Simulation summary

compound	symmetry	system	functional	theoretical largest eigenvalue gap in the neighborhood of the Fermi level [eV]	theoretical ε(lowest unoccupied) − ε(highest occupied) [eV]
ordered Ge0.5Si0.5O2	P-42_1m	substitutional Sb impurity at the Ge site (SbGe), 1 of 4 replaced	DFT-PBEsol	1.723	0.000